First-principles data

Task: estimate the DFT (PBEsol) result for Zn₂CdMgS₃Se (space group Cm, monoclinic).
Answer: bulk modulus 65 GPa

Q: What does SCAN give for Al₃InN₃As (space group Pm, monoclinic)?
A: The density of states within about 0.2 eV of the Fermi level is 0.053 states/eV per atom.